crystal  symmetry  system  theory  remark  result
Al3Sc  Pm-3m  P trapped at a vacancy of Sc, P next to 8 Al and 1 Sc, including the vacancy's formation, P taken from PH3 with release of H2, removed Sc referred to the pure element  r2SCAN+rVV10 on rescaled r2SCAN geometries  not checked against measurements  solution energy (without zero-point energy) 2.91 eV; solution energy (with zero-point energy from r2SCAN) 2.71 eV
glassy Ga2O3  -  one H2 molecule, at the minimum-energy site of one simulation cell, centre 2.41 Å from the closest atom of the guest-free glass, closest contact H···O = 2.16 Å  r2SCAN on r2SCAN+rVV10 geometries  not checked against measurements; a learned potential made the glass; for the intact gas, which may also react with the glass  solution energy (from the free gas, negative if bound) 0.19 eV
extra Zn atom in FSG dielectric (SiOF) (7% F)  -  charge state q = +1, electron chemical potential at midgap, average over the cells' most stable sites  DD-PBE0 on r2SCAN geometries  not checked against measurements; the glass is a bond-switching model  solution energy (against a free Zn atom) 0.17 eV
CoSi2  Fm-3m  ruthenium on the cobalt site (RuCo)  RPBE on r2SCAN geometries  not checked against measurements  solution energy (against bulk Ru and bulk Co) 0.75 eV
RuAl  Pm-3m  P trapped at a vacancy of Al, P next to 8 Ru and 6 Al, including the vacancy's formation, P taken from PH3 with release of H2, removed Al referred to the pure element  r2SCAN+rVV10 on rescaled r2SCAN geometries  not checked against measurements  solution energy (without zero-point energy) -0.37 eV; solution energy (with zero-point energy from r2SCAN) -0.57 eV
interstitial Co impurity in hydrogenated silicon nitride dielectric (amorphous SiN:H, [H] = 20 at.%)  -  charge state q = +1, electron chemical potential at midgap, average over the cells' most stable sites  r2SCAN meta-GGA  not checked against measurements; the glass is a bond-switching model; the glass settled further in some cells  solution energy (against bulk Co) 1.80 eV; solution energy (against a free Co atom) -2.82 eV
CTa  Fm-3m  ruthenium on the carbon site (RuC)  r2SCAN meta-GGA  not checked against measurements  solution energy (against bulk Ru and diamond) 5.56 eV
an extra Ru atom in amorphous SiOCN with 11% H  -  charge -1, Fermi level at mid-gap, mean over cells' lowest sites  DD-PBE0 on r2SCAN geometries  not checked against measurements; the glass is a bond-switching model  solution energy (against a free Ru atom) -1.47 eV
NTi  Fm-3m  copper on the titanium site (CuTi), element-rich limits at μi = μi(pure element) or where a vacancy formation energy reaches zero, other compounds neglected  r2SCAN meta-GGA  not checked against measurements  solution energy (Ti-rich, Cu from bulk Cu) 3.71 eV; solution energy (N-rich, Cu from bulk Cu) 1.50 eV
methylated silica glass (SiCOH) with three Si atoms per methyl group (simulation cell Si30C10O55H30)  -  one triplet O2 molecule, at the minimum-energy site of one simulation cell, centre 2.93 Å from the closest atom of the guest-free glass, closest contact O···H = 2.85 Å  r2SCAN+rVV10  not checked against measurements; the glass is a bond-switching model; the search can miss sites where the gas takes an electron or reacts  solution energy (from the free gas, negative if bound) -0.26 eV; zero-point correction to the solution energy 0.02 eV
NiSi  Pnma  Ge on Ni's site, rich limits set by the pure elements or spontaneous vacancies, ignoring other compounds  optB86b-vdW on r2SCAN geometries  not checked against measurements  solution energy (Ni-rich, Ge from bulk Ge) 3.41 eV; solution energy (Si-rich, Ge from bulk Ge) 2.43 eV
Si2W  I4/mmm  cobalt on the silicon site (CoSi)  optB86b-vdW on r2SCAN geometries  not checked against measurements; may not be converged with the cell's size; the lone guest isn't fully relaxed  solution energy (against bulk Co and bulk Si) 1.82 eV